Computed values

DFT-r2SCAN run on Nb₅Se₄ (space group I4/m, #87), N substitutional on Se (NSe), 1 in 12 finished: lattice constant a = 9.886 Å, lattice constant c = 3.420 Å, mean distance from the doped site to its 6 nearest neighbours = 2.350 Å, change in volume per atom = -1.989 %
GW (G0W0@r2SCAN) run on tetragonal lead titanate (space group P4mm, #99) finished: computed widest gap near the Fermi level = 3.922 eV, computed gap between filled and empty levels = 3.922 eV
DFT-HSE06 run on Mo₄V₅(110) surface (space group I4/mmm, #139), 12.9 Å film finished: density of states within about 0.2 eV of the Fermi level = 0.738 states/eV per atom
PET-OMat-S (machine-learned potential) run on CdK₂S₄Sn(001) surface (space group I4̄2m, #121), 13.4 Å film finished: surface energy = 0.6 J/m²